DFT results

crystal; space group; functional; remark; excess enthalpy over a mechanical mixture of R-3m YbOCl and R-3m LuOCl [meV/atom]
YbLu3O4Cl4; Pm; MACE-MPA-0 (machine-learned potential); doubtful: it includes the strain energy of another functional's geometry; -38.61